First-principles data

germanium, Ga on a lattice site next to a monovacancy, at the measured lattice, charge -2, spin 1/2, about Cs symmetry, nucleus: Ge with 4 Ge at 2.45 to 2.48 Å, 4.29 Å from the atom with the most spin, mean of 2 alike | r2SCAN on HSE06 geometries (remark: probably depends on the cell's size; sensitive to the k-mesh; the isotropic part lacks core polarization) | isotropic ⁷³Ge hyperfine coupling a: -4.76 MHz | axial ⁷³Ge hyperfine coupling b (A∥ = a + 2b): -1.25 MHz
α-quartz GeO2 (space group P3121), Hf on Ge's site next to Hf on Ge's site, charge +1, spin 1/2, about C1 symmetry, nucleus: Ge with 4 O at 1.73 to 1.74 Å, 3.36 Å from the atom with the most spin | PBEsol on HSE06 geometries (remark: a lower, rearranged state exists; the isotropic part lacks core polarization) | isotropic ⁷³Ge hyperfine coupling a: 1.08 MHz | axial ⁷³Ge hyperfine coupling b (A∥ = a + 2b): -0.06 MHz
zincblende SiGe (space group F-43m, cubic), Zn interstitial defect, an ordered alloy, charge +1, spin 1/2, about Td symmetry, nucleus: Ge with 4 Si at 2.40 to 2.41 Å, 4.9 Å from the atom with the most spin, mean of 4 alike | r2SCAN on HSE06 geometries (remark: the isotropic part lacks core polarization) | isotropic ⁷³Ge hyperfine coupling a: -28.0 MHz | axial ⁷³Ge hyperfine coupling b (A∥ = a + 2b): -2.00 MHz